MoHfO4 [Cmmm, #65] by Boltzmann equation in r²SCAN (remark: without scattering by electrons or spins) -> ratio of maximum to minimum directional lattice thermal conductivity at 600 K from the Boltzmann transport equation with the r2SCAN functional 2.11, smallest principal value of the lattice thermal conductivity tensor at 600 K from the Boltzmann transport equation with r²SCAN 5.27 W/(m K), average lattice thermal conductivity at 600 K (r2SCAN) 7.84 W/(m K)